DFT results

Formula, Space group, Case, Method, Remark, Result
SrNi5P3, Cmcm, "neutral Vac_P, site 8f at 0 0.38 0.54, P-rich", DFT-r2SCAN, -, E_f 2.90 eV
zircon-type ZrSiO4, -, "interstitial nickel (Ni_i) diffusion, doubly positive, unpaired electrons: 2", CCSD(T) embedded in RPA+, this method missed its lab check, energy barrier to migration along [0 0 1] 0.77 eV